First-principles data

compound  symmetry  functional  calculated density [g/cm³]  signed distance to the hull of all other phases (positive above) [meV atom⁻¹]  atomisation energy per atom [eV per atom]  N(EF) [per eV per atom]
WOsPt  P21/m  r²SCAN  21.13  41  7.41  0.41
Pd3Sn7Sb2  P-3m1  GGA-PBE  7.53  98  3.41  0.53